Simulation summary

amorphous indium-zinc oxide (1:5 In:Zn), metal with a share of the trapped electrons at an O vacancy holding one H (charge -1; with two electrons trapped on metals) | r2SCAN ΔSCF (remark: not checked against measurements; a learned potential made the glass; most sites may ionize in a larger cell; some sites include a lasting rearrangement of the glass; most sites are probably less stable than at charge +1) | scatter (1σ) of the core-level In 3d binding-energy shift (over 10 sites where that is In) 0.13 eV | scatter (1σ) of the core-level Zn 2p binding-energy shift (over 22 sites where that is Zn) 0.34 eV
amorphous indium-gallium oxide (2:1 In:Ga), metal atom (of those within 4 Å) whose 1s level changes most at an O vacancy (charge +2) | r2SCAN ΔSCF (remark: not checked against measurements; a learned potential made the glass; some sites include a lasting rearrangement of the glass) | scatter (1σ) of the core-level In 3d binding-energy shift (over 21 sites where that is In) 0.35 eV